DFT results

1. amorphous InGaZnO<sub>4</sub>, O atom (bonded to 1 In and 2 Ga; 3.86 Å from the defect) at an O vacancy holding two H (charge +2; as one H on metal and a hydroxyl; the missing O was bonded to 3 In and 1 Zn; nearest metals In at 1.8 Å, Zn at 2.0 Å, In at 2.4 Å, In at 2.6 Å and Ga at 3.5 Å): DFT (r2SCAN) (remark: not checked against measurements; a learned potential made the glass; includes a lasting rearrangement of the glass; without the cell's charged background, about 0.2 eV higher per unit of positive charge; with the core hole its sign may differ) initial-state O 1s binding-energy shift (relative to its element's mean in the defect-free film) -0.02 eV, initial-state O 1s binding-energy shift (relative to the same atom without the defect) 0.11 eV
2. amorphous In-Ga-Zn-O (In:Ga:Zn = 1:1:4), O atom (bonded to 4 Zn; 2.90 Å from the defect) at interstitial H (charge +1; as a hydroxyl; nearest metals Zn at 2.3 Å, Zn at 2.4 Å, Zn at 2.5 Å, Zn at 2.6 Å and In at 2.7 Å): DFT (r2SCAN) (remark: not checked against measurements; a learned potential made the glass; without the cell's charged background, about 0.2 eV higher per unit of positive charge; with the core hole its sign may differ) initial-state O 1s binding-energy shift (relative to its element's mean in the defect-free film) 0.04 eV, initial-state O 1s binding-energy shift (relative to the same atom without the defect) 0.04 eV
3. amorphous In-Ga-Zn-O (In:Ga:Zn = 1:3:2), O atom (bonded to 1 In and 2 Ga; 3.35 Å from the defect) at an O vacancy holding one H (charge -1; as H on metal; the missing O was bonded to 2 In and 1 Ga; nearest metals In at 1.4 Å, In at 1.8 Å, Ga at 2.3 Å, Zn at 3.4 Å and Zn at 3.4 Å): DFT (r2SCAN) (remark: not checked against measurements; a learned potential made the glass; metals trap two of the electrons, and in HSE06 such forms are almost never as stable as charge +1; without the cell's charged background, about 0.2 eV higher per unit of positive charge; with the core hole its sign may differ) initial-state O 1s binding-energy shift (relative to its element's mean in the defect-free film) -0.19 eV, initial-state O 1s binding-energy shift (relative to the same atom without the defect) -0.22 eV
4. a-In-Zn-O (cation ratio In:Zn = 1:1), O atom (bonded to 2 In and 2 Zn; 3.50 Å from the defect) at an O vacancy (charge 0; the missing O was bonded to 2 In and 1 Zn; nearest metals In at 1.7 Å, Zn at 2.0 Å, In at 2.2 Å, In at 3.1 Å and Zn at 3.8 Å): DFT (r2SCAN) (remark: not checked against measurements; a learned potential made the glass; with the core hole its sign may differ) initial-state O 1s binding-energy shift (relative to its element's mean in the defect-free film) 0.39 eV, initial-state O 1s binding-energy shift (relative to the same atom without the defect) -0.15 eV
5. amorphous In-Ga-Zn-O (In:Ga:Zn = 2:2:1), O atom (bonded to 3 Ga; 3.56 Å from the defect) at interstitial H (charge +1; as a hydroxyl; nearest metals Ga at 2.3 Å, Zn at 2.6 Å, Ga at 2.9 Å, In at 3.1 Å and Ga at 3.2 Å): DFT (r2SCAN) (remark: not checked against measurements; a learned potential made the glass; includes a lasting rearrangement of the glass; without the cell's charged background, about 0.2 eV higher per unit of positive charge; with the core hole its sign may differ) initial-state O 1s binding-energy shift (relative to its element's mean in the defect-free film) 0.73 eV, initial-state O 1s binding-energy shift (relative to the same atom without the defect) -0.04 eV
6. amorphous In-Ga oxide (In:Ga = 1:1), O atom (bonded to 2 In and 2 Ga; 3.49 Å from the defect) at interstitial H (charge -1; as a hydroxyl; nearest metals Ga at 2.5 Å, Ga at 2.5 Å, Ga at 2.5 Å, In at 2.5 Å and Ga at 3.1 Å): DFT (r2SCAN) (remark: not checked against measurements; a learned potential made the glass; metals trap two of the electrons, and in HSE06 such forms are almost never as stable as charge +1; includes a lasting rearrangement of the glass; without the cell's charged background, about 0.2 eV higher per unit of positive charge; with the core hole its sign may differ) initial-state O 1s binding-energy shift (relative to its element's mean in the defect-free film) 0.25 eV, initial-state O 1s binding-energy shift (relative to the same atom without the defect) -0.23 eV
7. amorphous In-Ga-Zn-O (In:Ga:Zn = 1:1:2), O atom (bonded to 1 In, 1 Ga and 2 Zn; to 1 In, 1 Ga and 1 Zn without the defect; 3.47 Å from the defect) at an O vacancy holding two H (charge +2; as one H on metal and a hydroxyl; the missing O was bonded to 2 In and 2 Zn; nearest metals In at 2.0 Å, Zn at 2.5 Å, In at 2.8 Å, Zn at 3.1 Å and Zn at 3.5 Å): DFT (r2SCAN) (remark: not checked against measurements; a learned potential made the glass; without the cell's charged background, about 0.2 eV higher per unit of positive charge; with the core hole its sign may differ) initial-state O 1s binding-energy shift (relative to its element's mean in the defect-free film) 0.02 eV, initial-state O 1s binding-energy shift (relative to the same atom without the defect) 0.32 eV